First-principles data

[PBEsol+U] monoclinic Ni₂BiPO₇ in Cm, no. 8, in the unit cell of Ni₂VPO₇: largest on-site spin moment = 1.751 μB
[DSH] In2GaAl2N5 in R3m: calculated smallest valence-to-conduction band gap at the same k-point = 2.272 eV
[DFT-PBEsol] tetragonal gold(I) chloride in I4₁/amd, no. 141, ε_biax = +1.5% in the (001) plane: E_strain = 0.643 meV/atom, mean in-plane stress (negative in compression) = 0.350 GPa
[DFT-PBEsol] MgAgF4 in P21/c: DOS within ~0.4 eV of EF = 0.411 states/eV per atom
[DFT-HSE06] tetragonal MgScZr₂C in P4/mmm, no. 123 (remark: doubtful: it includes the strain energy of another functional's geometry): formation energy per atom = -0.43 eV/atom
[DFT-HSE06] La3MoO6 in R-3 (remark: not the ground state): net magnetization = 0.30 μB/atom
[B3PW91] trigonal Hg₃Zn₃Se₅Te in P3m1, no. 156: calculated Eg = 0.87 eV
[DFT-r2SCAN] SrPbP in P4/nmm: frequency of the lowest Γ-point optical mode (negative values denote imaginary frequencies) = 40.60 1/cm
[DFT-PBEsol] triclinic Mg₂Au₄SeS₇ in P1, no. 1 (remark: doubtful): hole effective mass (harmonic mean over directions) = 0.955 m_0
[DFT (LDA)] rhombohedral NaAsSe₂ in R3̄m, no. 166 (remark: without LO-TO splitting): highest-frequency Γ mode without LO–TO splitting = 232 1/cm
[HSE12s+SOC] cubic LiAg₂Si in Fm3̄m, no. 225 (remark: without LO-TO splitting): highest-frequency Γ mode without LO–TO splitting = 333 1/cm
[DFT (LDA)] cubic YScF₆ in Fm3̄m, no. 225: formation energy per atom = -4.24 eV/atom